First-principles data

- zinc-blende cupric oxide, substitutional N on the O site (N_O), x_N = 6.25%: r²SCAN lattice constant a 4.463 Å, mean distance from the doped site to its 4 nearest neighbours 1.836 Å, change in volume per atom -0.417 %